{"compound": "AlB2-type CrB2(11-20) surface", "space_group": "No. 191", "system": "7.4-Å-thick slab", "method": "DFT-PBE", "magnetization M [μB per atom]": 0.13}